DFT results

| crystal | space group | case | functional | result |
|---|---|---|---|---|
| RbSrAsO₃ | P2₁3 | temperature: 300 | Boltzmann equation in r2SCAN | κ_l,avg (300 K, phonon BTE, r2SCAN) 0.78 W/(m K); minimum principal component of κ_ph(300 K) from the BTE at the r²SCAN level 0.78 W/(m K); ratio of κ_L in the most conductive direction to that in the least conductive at 300 K (Boltzmann transport, r²SCAN) 1.00; mean phonon Γ/ω at 300 K (r2SCAN BTE) 5.83 %; r2SCAN BTE coherent share of κ_lat at 300 K 28.73 % |
| RaPo | Fm3̄m | temperature: 600, bands: hse06, carriers: electrons, doping: 19 | strained cells' stresses (r2SCAN+rVV10) | P-wave modulus (AMSET input) 48 GPa |
| GeSi5 | P-3m1 | - | r2SCAN+rVV10 | theoretical direct gap E_g^dir 1.56 eV |
| NiRhO3 | R-3 | - | r2SCAN meta-GGA | bulk modulus B_0 216 GPa |
| Ca₂YN₂ | R3̄m | - | r2SCAN meta-GGA | theoretical energy gap 0.00 eV |
| LiGdTi₂O₆ | Cmc2₁ | - | HSE06 hybrid DFT | theoretical energy gap 4.25 eV |
| LiBe₂NOF₆ | P3₁21 | - | r2SCAN+D3 | enthalpy of formation -2.60 eV atom⁻¹ |
| La₅CuBi₃ | P6₃/mcm | - | DFT (PBEsol) | enthalpy of formation -0.78 eV atom⁻¹ |